DFT results

Crystal, Space group, Case, Method, Computed energy band gap [eV]
BeZn2Se2Te, P3m1, -, r2SCAN, 1.25
InAl3P2SbAs, Cm, under biaxial strain of -1% in the (100) plane, MN12-SX, 1.46